When a chromium-for-lanthanum substitution (Cr_{La}) in hexagonal lanthanum(III) oxide in P-3m1 (charge -1, spin 2, about C1 symmetry, nucleus: O with 1 Cr at 2.11 Å and 5 La at 2.67 to 2.97 Å, 2.11 Å from the atom with the most spin) is calculated with r2SCAN on HSE06 geometries, the ¹⁷O CQ is -2.12 MHz and the integrated spin magnetization in the atom's Voronoi volume is 0.033 electrons.